{"formula": "O6 Ru1 Sr2 Zn1", "sg": "I4/m, #87", "xc": "optB86b-vdW", "density of states within about 0.2 eV of the Fermi energy [states/eV per atom]": 0.434, "spin polarization around the Fermi energy [%]": 92.80, "largest local magnetic moment (spin contribution) [μB]": 1.248}
{"formula": "Ba2 Rh1", "sg": "Fm-3m, #225", "xc": "r²SCAN", "density of states within about 0.2 eV of the Fermi energy [states/eV per atom]": 0.814, "average electron speed at the Fermi level [10⁵ m/s]": 3.827}
{"formula": "Cd1 La1 Si2", "sg": "P-3m1, #164", "xc": "r²SCAN", "density of states within about 0.2 eV of the Fermi energy [states/eV per atom]": 0.364}
{"formula": "Co2C (dicobalt carbide)", "sg": "Pnnm, #58", "case": "+1.2% uniaxial strain along [100]", "xc": "GGA-PBEsol", "density of states within about 0.2 eV of the Fermi energy [states/eV per atom]": 0.964, "strain energy Es [meV atom⁻¹]": 0.895, "axial stress under uniaxial loading (tensile positive) [GPa]": 2.670}
{"formula": "Hf1 Se3 Sn1 Te1", "sg": "P3m1, #156", "xc": "rVV10", "density of states within about 0.2 eV of the Fermi energy [states/eV per atom]": 0.135, "isotropic shear modulus μ (Hill approximation) [GPa]": 17.26, "Young's modulus (Voigt–Reuss–Hill average) [GPa]": 44.05, "C11 [GPa]": 88.17, "C12 [GPa]": 25.51, "C13 [GPa]": 14.69}
{"formula": "In3 Te2 W1", "sg": "I4/mmm, #139", "xc": "HSE", "density of states within about 0.2 eV of the Fermi energy [states/eV per atom]": 0.495}
{"formula": "Pt (platinum)", "sg": "I4/mmm, #139", "xc": "HSE", "density of states within about 0.2 eV of the Fermi energy [states/eV per atom]": 0.905, "average electron speed at the Fermi level [10⁵ m/s]": 7.924}
{"formula": "BaAg5", "sg": "F-43m", "xc": "LDA", "density of states within about 0.2 eV of the Fermi energy [states/eV per atom]": 0.599}
{"formula": "Mo1 Nb1 S3 Se1", "sg": "P3m1, #156", "case": "+1.5% uniaxial strain along [11-20]", "xc": "HSEsol", "density of states within about 0.2 eV of the Fermi energy [states/eV per atom]": 0.390}
{"formula": "PdNiSn4", "sg": "P4/mmm", "xc": "mBEEF", "density of states within about 0.2 eV of the Fermi energy [states/eV per atom]": 0.383}
{"formula": "Pt1 S1 Sn1 Te3", "sg": "P3m1, #156", "case": "+1% uniaxial strain along [11-20]", "xc": "rev-vdW-DF2", "density of states within about 0.2 eV of the Fermi energy [states/eV per atom]": 0.498, "strain energy Es [meV atom⁻¹]": 0.434, "axial stress under uniaxial loading (tensile positive) [GPa]": 0.561}
{"formula": "NbMoSeTe3", "sg": "P3m1", "case": "+3% biaxial strain in the (0001) plane", "xc": "PBEsol+SOC", "density of states within about 0.2 eV of the Fermi energy [states/eV per atom]": 0.608, "largest local magnetic moment (spin contribution) [μB]": 0.022}
{"formula": "Ba1 N3 V1", "sg": "Cmcm, #63", "case": "at 4 GPa", "xc": "N12", "density of states within about 0.2 eV of the Fermi energy [states/eV per atom]": 0.245}
{"formula": "Sn7C", "sg": "Pmm2", "case": "+1.5% uniaxial strain along [001], other dimensions held", "xc": "r²SCAN", "density of states within about 0.2 eV of the Fermi energy [states/eV per atom]": 0.158, "strain energy Es [meV atom⁻¹]": 1.610, "axial stress under uniaxial loading (tensile positive) [GPa]": 1.129}
{"formula": "Cu1 Hf1 Sn1", "sg": "P63mc, #186", "case": "+2% uniaxial strain along [1-100], other dimensions held", "xc": "SCAN+rVV10", "density of states within about 0.2 eV of the Fermi energy [states/eV per atom]": 0.346}
{"formula": "Ba1 N3 Ti2", "sg": "Immm, #71", "xc": "HSE03", "density of states within about 0.2 eV of the Fermi energy [states/eV per atom]": 0.312}
{"formula": "Al2 C2 V3 W1", "sg": "P3m1, #156", "xc": "LDA", "density of states within about 0.2 eV of the Fermi energy [states/eV per atom]": 0.549}
{"formula": "ZrAl2 (zirconium dialuminide)", "sg": "P6/mmm, #191", "case": "-3% uniaxial strain along [1-100]", "xc": "GGA-PBEsol", "density of states within about 0.2 eV of the Fermi energy [states/eV per atom]": 0.378, "average electron speed at the Fermi level [10⁵ m/s]": 6.371, "axial stress under uniaxial loading (tensile positive) [GPa]": -6.127}
{"formula": "B2 Cr1 Mn1", "sg": "Amm2, #38", "case": "on the lattice of WCrB2", "xc": "AM05", "density of states within about 0.2 eV of the Fermi energy [states/eV per atom]": 0.694, "average electron speed at the Fermi level [10⁵ m/s]": 2.314, "spin polarization around the Fermi energy [%]": 25.84, "largest local magnetic moment (spin contribution) [μB]": 2.303}
{"formula": "Au1 In4 Sb5", "sg": "Imm2, #44", "case": "on the lattice of In4GaSb5", "xc": "r2SCAN+SOC", "density of states within about 0.2 eV of the Fermi energy [states/eV per atom]": 0.455}
{"formula": "Au1 Cu1 Y2", "sg": "P4/mmm, #123", "xc": "r²SCAN", "density of states within about 0.2 eV of the Fermi energy [states/eV per atom]": 0.552, "average electron speed at the Fermi level [10⁵ m/s]": 5.734, "free-carrier plasma energy averaged over all directions [eV]": 5.016, "bare in-plane plasma frequency ωp,ab [eV]": 4.838, "ωp ∥ c [eV]": 5.353, "⟨ρλ⟩ (orientational average) [10⁻¹⁶ Ω m²]": 12.64}
{"formula": "Nb3 W5", "sg": "P-4m2, #115", "case": "on the lattice of W5Mo3", "xc": "HISS", "remark": "doubtful", "density of states within about 0.2 eV of the Fermi energy [states/eV per atom]": 0.656}
{"formula": "Rh2 Sr1 Zn1", "sg": "R-3m, #166", "xc": "HSE", "density of states within about 0.2 eV of the Fermi energy [states/eV per atom]": 0.396, "average electron speed at the Fermi level [10⁵ m/s]": 4.483}
{"formula": "Au1 V8", "sg": "I4/mmm, #139", "case": "+2% biaxial strain in the (001) plane", "xc": "r²SCAN", "density of states within about 0.2 eV of the Fermi energy [states/eV per atom]": 0.999, "strain energy Es [meV atom⁻¹]": 9.219, "average in-plane normal stress (+ tensile, − compressive) [GPa]": 5.418}